{"compound": "cubic RhAl", "space_group": "Pm-3m", "system": "Ag diffusing by the vacancy mechanism, substituting for Rh, as a complex with a vacant Rh site", "method": "PBEsol on r²SCAN geometries", "remark": "not checked against measurements", "solute–vacancy binding energy (positive = attractive) [eV]": 0.16}
{"compound": "tetragonal Ru2Al3", "space_group": "I4/mmm", "system": "Re diffusing by the vacancy mechanism, substituting for Al, as a complex with a vacant Al site", "method": "RPBE on r²SCAN geometries", "remark": "not checked against measurements", "solute–vacancy binding energy (positive = attractive) [eV]": 0.38}
{"compound": "orthorhombic TiSi", "space_group": "Pnma", "system": "Sn diffusing by the vacancy mechanism, Si-site substitution plus Si vacancy, b < c < a cell convention", "method": "r2SCAN", "remark": "not checked against measurements", "solute–vacancy binding energy (positive = attractive) [eV]": 0.62}
{"compound": "trigonal Ta2N", "space_group": "P-31m", "system": "Mg diffusing by the vacancy mechanism, substituting for Ta, as a complex with a vacant Ta site", "method": "RPBE on r²SCAN geometries", "remark": "not checked against measurements", "solute–vacancy binding energy (positive = attractive) [eV]": 0.01}